Within DFT (PBEsol), UFe2P2 (P4/nmm) is found to have a density of states within about 0.2 eV of the Fermi level of 0.981 states/eV per atom, a spin polarisation near the Fermi level of 39.59 % and a largest spin moment on one atom of 0.328 μB.
Within N12, tetragonal Mg$_5$NiIn intermetallic (P4/mmm) ((001) biaxial strain, ε$_∥$ = +1.5%, ε$_⊥$ = 0) is found to have a density of states within about 0.2 eV of the Fermi level of 0.389 states/eV per atom, an energy relative to the unstrained cell of 2.760 meV/atom and a mean in-plane stress, positive in tension of 1.608 GPa.